Simulation summary

At the LDA level, a bilayer of GaSe-type Ga2SSe (S-Ga-Ga-Se from the bottom) in AbbA BccB stacking (sites lettered from the bottom, anions in capitals) (remark: not checked against measurements) shows a valence band maximum relative to the vacuum above of -5.626 eV and a conduction band minimum relative to the vacuum above of -3.940 eV. According to RPBE on rescaled r2SCAN geometries, an extra C atom in amorphous W64B20N16 (in one cell, at the highest saddle of the easiest endless path, with nearby atoms W 1.95, W 1.97, W 2.04, W 2.48 Å away, without zero-point energy) (remark: not checked against measurements; for H in metallic glasses such barriers are mostly above the measured ones; a learned potential made the glass) has an activation energy of permeation (per atom, from diamond) of 2.21 eV. According to DD-RSH-CAM, Ptᵢ in C40 MoSi₂ (remark: a lower state may be missing; this method missed its lab check) has an only stable charge of 0.00 e. According to PBEsol ΔSCF on r2SCAN+rVV10 geometries, a C atom (in CH3O; bonded to 3 H and O) of the adsorbed product of the step MeOH → OMe* + H* (MeOH dissociates at a bond to H) on bare rutile TiO2(110) (coverage 0.87 per nm²) (remark: not checked against measurements; the product may have lower forms) has a core-level C 1s binding-energy shift (relative to C bonded to 3 H and O in gaseous MeOH) of -0.64 eV. According to r2SCAN+rVV10, the reaction O-H* + SnCl4 → O-SnCl3* + HCl (first ligand exchange) on hydroxylated monoclinic HfO2(-111), with 2.3 terminal OH and 2.3 bridging OH per nm² (1.31 nm² cell) has a zero-point correction to the activation barrier (from the adsorbed state) of -0.09 eV, a zero-point correction to the transition-state energy (relative to the separated reactants) of -0.06 eV, a zero-point correction to the adsorption energy before reaction of 0.04 eV and a zero-point correction to the reaction energy (from the separated reactants to the separated products) of -0.12 eV. According to detailed balance with unit sticking on optB88-vdW//rev-vdW-DF2, Al(hfac)Cl2 adsorbed on Al/Cu-terminated η2-CuAl(001) (axes b < c < a) (hfac: hexafluoroacetylacetonate) (remark: the same calculation in rev-vdW-DF2 missed its lab check on binding energies) has a log10 of the desorption rate constant in s⁻¹ (200 °C) of -17.0, a log10 of the desorption rate constant in s⁻¹ (300 °C) of -10.7 and a log10 of the desorption rate constant in s⁻¹ (400 °C) of -6.4. According to HSE06 on r2SCAN geometries, an O atom (bonded to 2 Ga and 1 Zn at 1.88 to 1.94 Å) in amorphous Ga-Zn-O with Ga:Zn = 1:1 (pristine, quenched model 5) (remark: such values missed their lab check; a learned potential made the glass) has a quadrupole coupling C_Q of ¹⁷O of 5.07 MHz. According to HSE, defect complex V_In + 2 H near the heterointerface of an amorphous HfO₂ film on amorphous In₂O₃ (z = 3.0 Å into amorphous In₂O₃, with z = 0 at interface 1) (remark: one site in one model; this method missed its lab check) has an isotropic O-17 hyperfine coupling of the atom with the most spin (charge state +2) of -29.8 MHz. According to BEEF-vdW on rev-vdW-DF2 geometries, an ordered monolayer of the alkyne C12H5F17 (R-C≡CH → RCC* + ½ H2, R = 1H,1H,2H,2H-perfluorodecyl) on pristine Au(111) (remark: this kind of calculation missed its lab check; without the herringbone reconstruction) has a packing density with the lowest energy per molecule (out of 2.29, 2.75 and 3.43) of 3.43 molecules/nm². At the PBE0-D3(BJ)/SMD//B3LYP-D4 level, the reaction of the H₂PO₄⁻ anion with Si(CH₃)(NH₂)₂–NHSiH₃ (model compound for SiCN) that cleaves the Si–N linkage in water (1 M etchant, 3 more waters treated explicitly, associative channel) (remark: this method missed its lab check) shows a Gibbs energy of the reactant complex relative to the separated reactants (25 °C) of 1.9 kJ/mol, a Gibbs energy of the first transition state relative to the separated reactants (Si-O forms, 25 °C) of 27.5 kJ/mol, a Gibbs energy of the first intermediate relative to the separated reactants (adduct, 25 °C) of -16.6 kJ/mol, a Gibbs energy of the second transition state relative to the separated reactants (H transfer, 25 °C) of -1.7 kJ/mol, a Gibbs energy of the second intermediate relative to the separated reactants (adduct, 25 °C) of -11.5 kJ/mol and a Gibbs energy of the third transition state relative to the separated reactants (Si-N breaks, 25 °C) of 5.4 kJ/mol. At the RPBE//r2SCAN+rVV10 level, the etch step (*O)SiF3 + HF(g) + NH3(g) → *OH + NH3(g) + SiF4(g) (HF breaking the last Si-O back bond, with NH3 as the proton's relay; once the site has reacted with 2 HF) on amorphous SiO2 with 4.1 OH per nm² (at a site where one Si atom starts bonded to F at 1.57, F at 1.57, F at 1.57, O at 1.59 Å, 1.45 nm² cell) (remark: r2SCAN+rVV10 missed its lab check on barriers; a higher saddle may lie on the way; a lower path may exist; one patch of a glass that a learned potential made; one site of one small amorphous model; the saddle covers only a later part of the step; the saddle may be that of another motion; the surface is metastable, as it has a lower form) shows an activation barrier (from the adsorbed state) of 0.74 eV and an overall barrier (largest rise from any state to a later one, desorption included) of 0.84 eV. According to r2SCAN+rVV10, the ligand transfer F* + Sn(acac)2 → acac* + SnF(acac), which hands acac to a top In atom (originally bonded to 3 O and 3 F) on fluorinated (111) facet of bixbyite In₂O₃ carrying 3.4 F per square nanometre (1.78 nm² surface cell) (remark: not checked against measurements; the reagent may bind far more strongly at the surface's O) has an adsorption energy before reaction (negative if bound) of -1.58 eV. According to PBEsol with a finer k-mesh on r2SCAN+rVV10 geometries, a shorted capacitor of polar (Pca21) Hf0.5Zr0.5O2 (001) between W(110) electrodes (8 cation planes thick, ordered alloy, bcc W strained to fit the film, abrupt single-domain model, polarization counted from cubic fluorite, with Nb in place of all the outermost cations and 1/2 O added for each outermost cation at its top interface, at the top electrode) (remark: the same calculation in r2SCAN+rVV10 missed its lab check; includes any change in the interface's bonding) has a change in the electron barrier on polarization switching (pointing away from the electrode minus toward it) of 0.08 eV. At the B3LYP-D4/C-PCM with 12 explicit outer waters level, the aqueous [Hf(C₆H₄O₂)₂(H₂O)₃] complex (pentagonal bipyramidal, singlet, ligand bound by 4 phenolic O; ligand, in any protonation state: catecholate) shows a mean bond length from Hf to the ligand's phenolic O of 2.143 Å, a mean bond length from Hf to water of 2.228 Å, a number of hydrogen bonds donated to the outer waters of 6 and a number of hydrogen bonds accepted from the outer waters of 6. According to r2SCAN on HSE06 geometries, the S(O)–S(O) center in wurtzite ZnO (P6₃mc) (charge +1, spin 1/2, about Cs symmetry, nucleus: Zn with 2 O at 1.89 Å and 2 S at 2.27 Å, 2.27 Å from the atom with the most spin) (remark: this charge is never the stable one; the isotropic part lacks core polarization) has an isotropic ⁶⁷Zn hyperfine coupling a of -15.5 MHz and an axial ⁶⁷Zn hyperfine coupling b (A∥ = a + 2b) of 2.77 MHz. According to LAK on r2SCAN geometries, a Zn atom (bonded to 4 O; 2.41 Å from the defect) at an O vacancy with one H 3.4 Å away (charge -1; as H on metal; the missing O was bonded to 3 In and 1 Zn; the metals nearest to the vacant site are Zn at 1.6 Å, In at 1.9 Å, In at 1.9 Å, In at 2.8 Å and In at 3.4 Å) in amorphous In-Zn-O with In:Zn = 1:1 (remark: such values missed their lab check; a learned potential made the glass; it may ionize in a larger cell; metals trap two of the electrons, and in HSE06 such forms are almost never as stable as charge +1) has a quadrupole coupling C_Q of ⁶⁷Zn of -19.3 MHz. At the ωB97X-D3(BJ) level, the transition state of the gas-phase protolysis Sc(Me-amd)3 + H2O2 → Sc(Me-amd)2(OOH) + HMe-amd (singlet path; HMe-amd: N,N'-dimethylacetamidine, Me-amd: N,N'-dimethylacetamidinate) shows a Sc-N distance (breaking bond) of 2.19 Å, a Sc-N Mayer bond order (breaking bond) of 0.79, a H-O distance (breaking bond) of 1.14 Å, a H-O Mayer bond order (breaking bond) of 0.65, a Sc-O distance (forming bond) of 2.30 Å and a Sc-O Mayer bond order (forming bond) of 0.75. According to HSE, Zn(Si) in zinc-blende Si₀.₅Ge₀.₅ (ordered alloy, charge state 0, S = 1, approximate C3v symmetry) (remark: probably depends on the cell's size) has a net spin on all the Ge atoms of 1.14 electrons, a net spin on all the Si atoms of 0.69 electrons and a net spin on all the Zn atoms of 0.17 electrons. At the HSE level, Cu(Nb) in B-Nb₂O₅ (C2/c) shows a distance from the Cu atom to its nearest neighbour, O (charge -3) of 1.91 Å, a displacement of the Cu atom from the lattice site (charge -3) of 0.14 Å, a distance from the Cu atom to its nearest neighbour, O (charge -4) of 2.02 Å and a displacement of the Cu atom from the lattice site (charge -4) of 0.07 Å. According to r2SCAN with HSE06 band edges, Nb on B's site in Al7BN8 (Cm) (an ordered alloy) (remark: the carriers may be the host's own; a charge may not be stable) has a lowest stable charge of -1 e. At the ωB97X-D3(BJ) level, the transition state of the gas-phase protolysis IrF5I + HI → IrF4I2 + HF (quartet path, step 2 of 2) shows a Ir-F distance (bond that the reaction breaks) of 2.66 Å, a Ir-F Mayer bond order (bond that the reaction breaks) of 0.14, a H-I distance (bond that the reaction breaks) of 4.19 Å, a H-I Mayer bond order (bond that the reaction breaks) of 0.00, a Ir-I distance (bond that the reaction forms) of 3.55 Å and a Ir-I Mayer bond order (bond that the reaction forms) of 0.12. At the CCSD(T)//ωB97X-D3(BJ) level, the gas-phase dissociation AsMe2(OiPr) → AsMe(OiPr) + CH3 (remark: not checked against measurements) shows a bond dissociation energy at 0 K of 2.69 eV. At the r2SCAN on HSE06 geometries level, the Al(Zr)–Ga(Hf) center in ordered Hf₀.₅Zr₀.₅O₂ (Pc) (polar orthorhombic phase, Hf and Zr in alternate (001) planes, charge -1, spin 1/2, about C1 symmetry, nucleus: Ga with 5 O at 1.92 to 2.12 Å, part of the defect, 2.31 Å from the atom with the most spin) (remark: this charge is never the stable one) shows a quadrupole coupling eQVzz/h of ⁶⁹Ga of 33.7 MHz and a net spin on the atom (in its Voronoi cell) of -0.004 electrons. According to r²SCAN, an O atom (bonded to 2 In and 1 Ga; 2.65 Å from the defect) at interstitial H (charge +1; as a hydroxyl; nearest metals Zn at 2.6 Å, In at 2.7 Å, In at 3.0 Å, In at 3.0 Å and In at 3.0 Å) in amorphous phase of In-Ga-Zn-O with 2:1:1 cation stoichiometry (remark: not checked against measurements; a learned potential made the glass; includes a lasting rearrangement of the glass; without the cell's charged background, about 0.2 eV higher per unit of positive charge; with the core hole its sign may differ) has an initial-state O 1s binding-energy shift (relative to its element's mean in the defect-free film) of -0.48 eV and an initial-state O 1s binding-energy shift (relative to the same atom without the defect) of -0.29 eV.